Simulation summary

Crystal, Symmetry, System, Method, Result
Sc3InN4, Pm-3m, -, PBE, bulk modulus B_0 189 GPa
trigonal Mg₆S₄TeSe, P3, "biaxial ε_∥ = -3.6%, (0001) plane", PET-OMat-S (machine-learned potential), V/N 24.3 A^3/atom